First-principles data

r²SCAN predicts that Sr2Sb2O2Se3 in C2/m has an elastic constant (C44) of 18.5 GPa, an elastic constant (C55) of 32.2 GPa, an elastic constant (C66) of 11.2 GPa, an elastic constant (C15) of 6.9 GPa, an elastic constant (C25) of 8.6 GPa and an elastic constant (C35) of 10.6 GPa. r²SCAN gives tetragonal Zr2IrGa8 in P4/mmm an elastic constant (C11) of 181 GPa, an elastic constant (C12) of 69.9 GPa, an elastic constant (C13) of 83.1 GPa, an elastic constant (C33) of 197 GPa, an elastic constant (C44) of 48.3 GPa and an elastic constant (C66) of 36.4 GPa. r²SCAN predicts that rhombohedral Co3Zn2 in R-3m has an elastic constant (C11) of 300 GPa, an elastic constant (C12) of 109 GPa, an elastic constant (C13) of 89.6 GPa, an elastic constant (C33) of 285 GPa, an elastic constant (C44) of 53.4 GPa and an elastic constant (C14) of -36.8 GPa. r²SCAN gives tetragonal YZr2Co3 in P4/mmm an elastic constant (C11) of 214 GPa, an elastic constant (C12) of 67.6 GPa, an elastic constant (C13) of 61.1 GPa, an elastic constant (C33) of 223 GPa, an elastic constant (C44) of 57.3 GPa and an elastic constant (C66) of 62.2 GPa.